Formula, Symmetry, Case, Theory, Remark, Calculated occupied-unoccupied gap [eV]
rhombohedral GeSe, #160, "neutral Ge-on-Se antisite defect, 32-atom cell", DFT (PBE), -, 0.000
InGa5As5Sb, P3m1, "neutral Sb-on-Ga antisite (site 5 of 5), 36-atom cell", revTPSS, -, 0.000
hexagonal MoSeTe, #187, "substitutional As on the Te site, under +1% of biaxial strain in the (0001) plane, 12.5% As", DFT (PBEsol), -, 0.000
PbSnTe2, R-3m, "neutral Te-on-Pb antisite, 28-atom cell", DFT-LDA, "doubtful: the moment doesn't fit the electron count, so bands are partly filled on this k-mesh", 0.000
cubic ordered Cd₂Sn₀.₅Si₀.₅O₄, #216, -, revPBE, -, 0.526
trigonal SnGe₃Si₈, #156, "neutral vacant Si site (site 5 of 8), 36-atom cell", GFN1-xTB (tight binding), -, 0.000
trigonal PtS₂, #164, -, optB88-vdW, -, 0.050
trigonal GaBP₂, #156, "neutral B self-interstitial, 36-atom cell", DFT (PBEsol), -, 0.000